Computed values

crystal, space group, method, volume per atom [Å3/atom]
Ir2S3 (iridium sesquisulfide), No. 60, PET-OMAD-S (machine-learned potential), 15.5
Li2PbMnCl6, R-3, r2SCAN, 24.1
NiNb2S4TeSe, P-1, r2SCAN+D3(BJ), 20.5
MoW4Al, C2/m, r2SCAN, 15.7